DFT results

Heusler TiCo2Al (Fm-3m), Cu substituting for Co, 1 of 16 replaced; r2SCAN+rVV10 (remark: doubtful: the average over energy may be far from the value at the Fermi level itself, and can even change the other way); spin polarization near the Fermi level 69.19 %
LaIrO4 (P21/c), Ru substituting for Ir, 1 of 4 replaced; r²SCAN (remark: doubtful: the average over energy may be far from the value at the Fermi level itself, and can even change the other way); spin polarization near the Fermi level -16.29 %